Calculated properties

LAK on r2SCAN geometries predicts that a Zn atom (bonded to 4 O; 3.81 Å from the defect) at an O vacancy (charge +2; the missing O was bonded to 2 In and 2 Zn; nearest metals Zn at 2.3 Å, Zn at 2.3 Å, In at 2.7 Å, In at 3.0 Å and Zn at 3.0 Å) in amorphous In-Zn oxide (In:Zn = 1:2) (remark: such values missed their lab check; a learned potential made the glass) has a zinc-67 quadrupolar coupling C_Q of 21.2 MHz.
r²SCAN gives wurtzite AlN with 8.33% Zn and 8.33% Ti on the cation sublattice ((0001) film with εxx = εyy = -3% in the film plane, one Al₄₀Zn₄Ti₄N₄₈ SQS supercell, all dipoles reversed together via the layered hexagonal structure) (remark: not checked against measurements) a ferroelectric switching barrier of 597.8 meV per formula unit, an energy offset of the reversed-polarization state from the starting state, without dopant migration of 4.5 meV per formula unit and a ½ΔP on switching, c-axis component of 145.5 μC/cm².
r2SCAN+rVV10 gives a ruthenium-for-lead substitution in galena (lead(II) sulfide) (space group Fm3̄m, cubic) (remark: the spin is unsure) a number of unpaired electrons in the +3 charge state of 3, a number of unpaired electrons in the +2 charge state of 2, a number of unpaired electrons in the +1 charge state of 1, a number of unpaired electrons in the 0 charge state of 0.0, a μ_Ru in the PAW sphere at defect charge state q = +3 of 1.43 μ_B and a μ_Ru in the PAW sphere at defect charge state q = +2 of 1.13 μ_B.
r2SCAN ΔSCF on r2SCAN+rVV10 geometries predicts that an O atom (bonded to 2 H, and to Hf of the surface; donating an H bond to O) of intact adsorbed H2O on amino-functionalized (001) facet of monoclinic-phase HfO₂, carrying 3.8 NH₂ bridges and 3.8 OH bridges per nm² (adsorption density 0.95 nm⁻²) (remark: not checked against measurements; the surface is metastable, as it has a lower form; at best metastable, as a reacted form is lower) has an O 1s chemical shift referenced to the oxygen atom bonded to 2 H in the free H₂O molecule of -1.27 eV, an O 1s binding-energy shift excluding final-state relaxation, relative to O coordinated to 2 H in gaseous H₂O of 1.09 eV and an electronic relaxation part of the oxygen 1s XPS shift, referenced to O attached to 2 H in H₂O vapour of -2.36 eV.
DD-PBE0 on HSE06 geometries predicts that a platinum-for-titanium substitution in rutile titanium dioxide (space group P4₂/mnm, tetragonal) (charge +1, spin 1/2, about C1 symmetry, nucleus: O with 1 Pt at 1.90 Å and 2 Ti at 2.12 to 2.15 Å, with the most spin) has a ¹⁷O isotropic hyperfine coupling constant of -27.9 MHz, a uniaxial hyperfine constant b of the oxygen-17 nucleus (A∥ = a + 2b) of -70.0 MHz, a ¹⁷O quadrupolar coupling constant CQ of 6.44 MHz and a site spin magnetisation (Voronoi-cell integration) of 0.441 electrons.
DD-PBE0 on HSE06 geometries gives F on O's site next to Sc on Hf's site in HfZrO4 (space group Pc) (polar orthorhombic phase, Hf and Zr in alternate (001) planes, charge -1, spin 1/2, on the O site with 2 Hf and 1 Zr at a mean 2.11 Å, about C1 symmetry, nucleus: Zr with 6 O at 2.08 to 2.27 Å and 1 F at 2.34 Å, with the most spin) (remark: hardly checked against measurements for such a metal; much of the isotropic part may be the PAW potential's error; the isotropic part is numerically unsure by about 3 MHz; the orbital term is left out, and may be large; the isotropic part lacks core polarization) an a_iso(⁹¹Zr) of 69.1 MHz.
ωB97M-V/SMD//B3LYP-D4 with no outer waters gives aqueous [Ce(SO3)(H2O)7]⁺ (capped square antiprismatic, doublet, ligand bound by 2 O; ligand, in any protonation state: sulfite) a lowest Wiberg bond order from Ce to the ligand's O of 0.34, a highest Wiberg bond order from Ce to the ligand's O of 0.47, a lowest Ce–OH2 Wiberg bond index of 0.25 and a largest Ce–O(water) Wiberg bond index of 0.29.
r²SCAN gives interstitial H near SiO₂ on Si-strained Si₀.₅Ge₀.₅(001) (1.1 Å into the amorphous SiO2 from interface 2, bonded to 2 Si at charge +1, bonded to 1 Si at charge -1, Fermi level at the VBM of Si0.5Ge0.5, against H2 molecules) (remark: one site in one model; its rebonding leaves an atom further out short of a bond; not checked against measurements) a ΔEf, charge state 0 of 1.00 eV.
r2SCAN with HSE06 band edges gives lithium in an interstitial position in InAl₃P₄ (space group P4̄3m, cubic) (chemically ordered alloy, growth conditions giving the lowest formation energy, Δμ(Li) = -0.98 eV with respect to elemental Li) (remark: a lower state may be missing; not checked against measurements) a defect formation energy at the valence band maximum (q = +1) of -0.78 eV and an E_form (EF at midgap) of 0.42 eV.
r²SCAN predicts that C-for-O substitution near the interface of a-SiO₂ capping a-InGaZnO₄ (model 2) (distance from interface 2 into the amorphous InGaZnO₄: 3.4 Å) (remark: one site in one model; one charge is only metastable; the glass itself may hold the carrier; includes a wider rearrangement of the stack; its depth differs with its charge; the same calculation in HSE06 missed its lab check) has an ε(+4/-2) − E_VBM, a-InGaZnO₄ of 1.85 eV.
PBEsol + Landauer transport predicts that the fluorine-containing Σ = 5 (001) twist boundary in face-centred cubic Cu (substituted for Cu, areal solute concentration 3.13 atoms/nm²) (remark: the same calculation in r2SCAN missed its lab check on pure metals' clean boundaries; the solute changed the boundary's structure; may not be converged) has a ΔRA relative to the clean boundary of 0.282 fΩ m², a resistance–area product (RA) of 0.442 fΩ m², a mean electron reflection probability of 32.9 % and a G/A (Landauer) of 0.7441 ×10¹⁵ S/m².
harmonic transition-state theory on optB88-vdW//rev-vdW-DF2 predicts that CN(ads) → C(ads) + N(ads) on NiSi(111) with Ni/Si termination (remark: the same calculation in rev-vdW-DF2 missed its lab check on barriers) has a lg(k_fwd/s⁻¹) at 200 °C of -1.9, a lg(k_fwd/s⁻¹) at 300 °C of 0.8 and a lg(k_fwd/s⁻¹) at 400 °C of 2.6.
optB88-vdW//rev-vdW-DF2 predicts that SiH4 adsorbed on Si-terminated NbSi2(10-12) precovered with 5.2 I per nm² (1.53 nm² cell) (remark: a rough estimate, and no saddle) has a ΔE_pen of the molecule through the layer, relative to the free gas-phase molecule of 0.27 eV.
r²SCAN gives the V_Si–B complex in cobalt monosilicide (space group P2₁3, cubic) (B coordinated by 7 Co and 6 Si) a q_Bader(B) of -0.17 e and a B Bader volume of 8.5 Å3.
rev-vdW-DF2 predicts that COOH adsorbed on Mo(110) already carrying 2.9 (CH₃)₃CN adsorbates per square nanometre (periodic surface cell of 1.75 square nanometres) has a Bader net charge Q_ads of -1.12 e, a change in work function due to adsorption of 0.00 eV and a largest harmonic frequency of the adsorbed species of 3447 1/cm.
LC-ωPBE-D3(BJ)/SMD//B3LYP-D4 predicts that aqueous-phase scission of the cadmium–selenium bond in Cd(OH)(H₂O)₂-SeH (a molecular model for CdSe) by H₃PO₄ (3 additional explicit water molecules, 1 M etchant, direct pathway without adduct formation) (remark: this method missed its lab check; includes the metal's uptake of water; the metal may hold too few waters) has a ΔG(separated reactants → reactant complex) at 25 °C of -55.8 kJ mol⁻¹, a Gibbs energy of the transition state relative to the separated reactants (2 Cd-O bonds form and Cd-Se breaks, 25 °C) of -8.1 kJ/mol and a Gibbs free energy of the product complex relative to the separated reactants at 25 °C of -19.9 kJ mol⁻¹.
LDA on rescaled PBEsol geometries gives a kink in the close-packed A ledge with a square microfacet on the (111) surface plane of iridium (space group Fm3̄m, cubic) (modeled as a stepped and kinked (9 7 13) surface, not reconstructed, inter-kink distance = 6.8 Å, terrace width = 9.1 Å) (remark: the same calculation in r2SCAN+rVV10 missed its lab check; not converged with the slab's thickness or the k-mesh) a kink energy of 294 meV, an inverse linear density of thermal kinks estimated at 25 °C with no kink–kink interaction of 13000 nm, an inverse linear density of thermal kinks estimated at 200 °C with no kink–kink interaction of 180 nm and an inverse linear density of thermal kinks estimated at 400 °C with no kink–kink interaction of 22 nm.
r2SCAN ΔSCF on r2SCAN+rVV10 geometries predicts that an O atom (in C7H12HfNO; bonded to H and Hf, and to La of the surface; accepting an H bond from O) of the adsorbed product of the step O-Hf(C5H5)(NMe2)2* + H2O → O-Hf(C5H5)(NMe2)(OH)* + HNMe2 (earlier: HfCp(NMe2)3 binds at O-H and loses NMe2 as HNMe2) on hydroxylated hexagonal La₂O₃(0001) with a surface OH concentration of 10.0 × 10¹⁴ cm⁻² (adsorption density 0.83 nm⁻²) (remark: its lab check passed, but had no case like this; one of several forms of this termination; the surface is metastable, as it has a lower form; the product may have lower forms; a little less sure, as it converged slowly) has an O 1s binding energy (referenced to the vacuum level of the adsorbate-free surface, calibrated to one measured line) of 535.05 eV.
rev-vdW-DF2 predicts that the band of the symmetric N-H stretch of weakly hydrogen-bonded NH2 bonded to Hf (one mode per cell) at the reacting site before the step N-H* + N-Hf(NH2)3* → (N)2Hf(NH2)2* + NH3 (earlier: HfCl4 binds at N-H and loses Cl as HCl, then NH3 replaces the grafted group's Cl with NH2, releasing HCl (three times)) on AlN(101̄0) passivated with one NH₂ group on every outermost Al and one H atom on every outermost N (slab model with a cell area of 0.9 nm²) has an average length of the stretching bonds of 1.025 Å.
rev-vdW-DF2//r2SCAN+rVV10 predicts that the ligand transfer F* + SiCl2(CH3)2 → Cl* + SiFCl(CH3)2, which hands Cl to a top Ga atom (originally bonded to 5 F) on amorphous-phase GaF₃ (in-plane supercell area: 1.39 nm2) (remark: not checked against measurements; one site of one small amorphous model) has an E_ads before reaction (negative = bound) of -0.54 eV, a ΔE_rxn (separated reactants → separated products) of -0.81 eV, a ΔE_rxn (separated reactants → adsorbed products, before desorption) of -1.10 eV and an E_des of the gaseous product of 0.29 eV.
optB88-vdW//rev-vdW-DF2 gives dissociation of adsorbed CH₂C into adsorbed CH₂ and adsorbed C on the Si-terminated (112) surface of tetragonal MoSi₂ (remark: the same calculation in rev-vdW-DF2 missed its lab check; the surface itself rearranges; the saddle has no imaginary mode on a rigid slab) an energy barrier for the surface reaction from the adsorbed initial state of 1.30 eV.
r2SCAN ΔSCF predicts that the boron–hydrogen complex (B_N–Hᵢ) in hexagonal boron nitride (at the measured lattice, charge -1, atom: N with 3 B at 1.42 to 1.46 Å, 2.6 Å from the defect) (remark: such values missed their lab check) has a ΔBE(N 1s) vs. defect-free bulk of -1.37 eV, a N 1s initial-state CLS vs. defect-free bulk of -1.30 eV and a final-state relaxation contribution to the N 1s BE shift from the perfect-lattice value of -0.07 eV.
HSE06 predicts that a ruthenium-for-gallium substitution in gallium phosphide (charge -1, spin 1, about C3v symmetry, nucleus: P with 1 Ru at 2.30 Å and 3 Ga at 2.33 to 2.37 Å, 2.3 Å from the atom with the most spin, mean of 3 alike) (remark: the ground state is unsure; the isotropic part lacks core polarization) has an isotropic ³¹P hyperfine coupling constant of 51.4 MHz and a dipolar ³¹P hyperfine coupling T (A∥ = A_iso + 2T) of 9.57 MHz.
ωB97M-V//ωB97X-D3(BJ) gives the initial complex formed between Hf(CH₃O)₄ and N₂H₄ in the gas phase before protolytic cleavage to Hf(NH₂NH)(CH₃O)₃ and CH₃OH (S = 0) (remark: not checked against measurements) a ΔH_298 with respect to the isolated reactants of -71.4 kJ mol⁻¹.